Computed values

otherwise H-covered Si(110), band of the Si-H stretch of SiH bonded to three Si (2 modes per cell) beside the reacting site before the step SiHCl3(g) → SiHCl2* + Cl* (at two bonded surface atoms (bare Ge and bare Ge)), 1.3 nm² cell / PBEsol / harmonic wavenumber (intensity-weighted mean) 2085 cm-1
orthorhombic HfO2 (hafnium oxide) in Pca21, C dopant on an O site, 4-fold Hf-coordinated O site, mean distance 2.18 Å, total magnetic moment 0 μB for q = +6 and 1 μB for q = +5, metastable configuration for q = +5 / DD-r2SCAN (remark: it has rearranged away from the named sites; one charge is never the lowest (negative U); an unsure charge correction; a lower structure may be missing) / transition level above valence band (+6/+5) 4.63 eV / transition level below conduction band (+6/+5) 2.24 eV
formation of [Hf(C6H4NO2)(OH)5]²⁻ from [Hf(OH)6]²⁻ and C6H5NO2 in aqueous solution with release of H2O, ligand, in any protonation state: picolinate / DLPNO-CCSD(T)/CBS//B3LYP-D4 plus ωB97M-V/SMD solvation with no outer waters (remark: not checked against measurements, and ωB97M-V/SMD's mean absolute error on binding constants is 9.3 log units) / log10 of the equilibrium constant at 25 °C 6.8
Ag_4 on clean rutile TiO2(110), lowest-energy structure found, unreacted with the surface / HSE06+D3(BJ)//r2SCAN+rVV10 (remark: the same calculation in r2SCAN+rVV10 missed its lab check; the program warned about an electronic state; depends on the slab's thickness) / binding energy per atom against isolated adatoms (positive if bound) 1.03 eV / binding energy per atom against free atoms (positive if bound) 1.73 eV / energy to split into adsorbed clusters of 2 and 2 atoms 0.10 eV
homogeneous gas reaction in which RhCl(CO)2 and GeH4 swap ligands to yield RhH(CO)2 and GeH3Cl / ωB97M-V//ωB97X-D3(BJ) (remark: not checked against measurements) / transition-state enthalpy at 298 K (relative to the separated reactants, singlet path, step 1 of 2) -74.5 kJ/mol
hexagonal Ru (ruthenium) in P63/mmc, randomly distributed Ag_Ru substitutional defects, 6.2 defects per 100 lattice sites, static lattice, directionally averaged / r2SCAN + Kubo-Greenwood on PBEsol geometries / residual resistivity 24.9 μΩ cm / residual resistivity per defect concentration 4.0 μΩ cm per % of sites
hexagonal HfB2 (hafnium diboride) in P6/mmm, Mo dopant on a Hf site / r2SCAN / Bader charge of Mo 0.90 e / magnetic moment of Mo 0 μB / relaxation volume -3.9 Å³ / shortest Mo-B distance 2.50 Å / shortest Mo-Hf distance 3.13 Å
reaction Si2H6* → 2 SiH3* on Ru/Si-terminated CsCl-type RuSi(110) precovered with 3.1 PF3 per nm², supercell area of 0.97 nm² / r2SCAN+rVV10//rev-vdW-DF2 (remark: the same calculation in rev-vdW-DF2 missed its lab check on clean surfaces' barriers; an adsorbate has partly split; it may split as it lands; the barrier may be too low, as DFT didn't follow the whole path) / activation barrier from the adsorbed reactant 1.08 eV
corundum (alumina), complex of a Mg dopant on an Al site and a Zn dopant on an Al site, charge +1, spin 3/2, about C1 symmetry, nucleus: Zn with 5 O at 1.90 to 2.07 Å, part of the defect, 5.62 Å from the atom with the most spin / r2SCAN on HSE06 geometries (remark: the isotropic part lacks core polarization) / isotropic ⁶⁷Zn hyperfine coupling a -27.8 MHz / axial ⁶⁷Zn hyperfine coupling b (A∥ = a + 2b) -3.79 MHz
cubic Mo (molybdenum) in Im-3m, substitutional Ru dopant, supercell, N_sites = 108 / r2SCAN / magnetic moment of Ru 0.00 μB
MoF5* + SiI3* → MoF4* + SiFI3* on the Si-terminated hexagonal MoSi2(10-11) surface / harmonic transition-state theory on r2SCAN+rVV10//rev-vdW-DF2 (remark: the same calculation in rev-vdW-DF2 missed its lab check on barriers; the surface itself rearranges; an adsorbate has partly split; the path's real top is probably higher; only an estimate, as no saddle converged) / log10 of the forward rate constant in s⁻¹ (200 °C, per site at unit coverages) -11.2 / log10 of the forward rate constant in s⁻¹ (300 °C, per site at unit coverages) -6.8 / log10 of the forward rate constant in s⁻¹ (400 °C, per site at unit coverages) -3.7
bare (110) face of GaAs, C atom (in C4H10Ga; bonded to 3 H and C; one of 2 alike) of reacted GaEt3 (split into C4H10Ga (on As) and C2H5 (on Ga)), adsorption density 0.74 nm⁻² / r2SCAN on r2SCAN+rVV10 geometries (remark: other products may be lower) / Bader charge of C (ground state) 0.03 e / Bader charge of C (with the core hole, counting its charge) -1.09 e / adsorbate's gain of Bader electrons with the core hole (which overstates the charge transfer) 0.19